| Formula | Symmetry | Case | Method | Result |
|---|---|---|---|---|
| WSeTe | P-3m1, trigonal | +1% (0001) biaxial strain | r²SCAN+D3(BJ) | length of lattice vector a 3.449 Å; cell length c 13.56 Å; volumetric mass density 9.282 g/cc; mean distance to the closest neighbouring atom 2.608 Å; minimum first-shell distance around Te 2.714 Å; longest Te–X distance (X = first-shell neighbor) 2.714 Å |
| Al12CuAgIr2 | P3m1, trigonal | P = 5 GPa | r²SCAN | length of lattice vector a 4.219 Å; cell length c 15.94 Å; volumetric mass density 5.945 g/cc; mean distance to the closest neighbouring atom 2.505 Å; minimum first-shell distance around Ir 2.436 Å; longest Ir–X distance (X = first-shell neighbor) 2.770 Å |
| NiVF | R3m, rhombohedral | -1.5% (0001) biaxial strain | GGA-PBE | length of lattice vector a 2.581 Å; cell length c 17.68 Å; volumetric mass density 6.284 g/cc; mean distance to the closest neighbouring atom 2.202 Å; minimum first-shell distance around Ni 2.456 Å; longest Ni–X distance (X = first-shell neighbor) 2.581 Å |
| GaCoLa2O6 | R-3, rhombohedral | - | PBE+U | length of lattice vector a 5.528 Å; cell length c 13.23 Å |
| Al4Ni3Co | P4/mmm, tetragonal | -0.75% (001) biaxial strain | GGA-PBEsol | length of lattice vector a 4.009 Å; cell length c 5.763 Å; volumetric mass density 6.149 g/cc; mean distance to the closest neighbouring atom 2.465 Å; minimum first-shell distance around Co 2.462 Å; longest Co–X distance (X = first-shell neighbor) 2.462 Å |
| TiZrHf2O8 | P-42m, tetragonal | - | GGA-PBEsol | length of lattice vector a 5.024 Å; cell length c 5.037 Å; volumetric mass density 8.151 g/cc; mean distance to the closest neighbouring atom 1.989 Å; minimum first-shell distance around Ti 1.860 Å; longest Ti–X distance (X = first-shell neighbor) 1.860 Å |
| Zr2SrBaO6 | Amm2, orthorhombic | - | GGA-PBEsol | length of lattice vector a 8.309 Å; lattice parameter b 5.877 Å; cell length c 5.894 Å; volumetric mass density 5.808 g/cc; mean distance to the closest neighbouring atom 2.207 Å |
| SnAg6Sb | Pmm2, orthorhombic | +3% (001) biaxial strain | GGA-PBEsol | length of lattice vector a 4.891 Å; lattice parameter b 6.137 Å; cell length c 5.017 Å; volumetric mass density 9.789 g/cc; mean distance to the closest neighbouring atom 2.898 Å; minimum first-shell distance around Ag 2.891 Å |
| Sn3VS8 | P2/m, monoclinic | uniaxial strain ∥ [010]: -2.4% | PBE+D3(BJ) | length of lattice vector a 6.331 Å; lattice parameter b 3.482 Å; cell length c 11.36 Å; volumetric mass density 4.402 g/cc; mean distance to the closest neighbouring atom 2.480 Å; minimum first-shell distance around S 2.372 Å |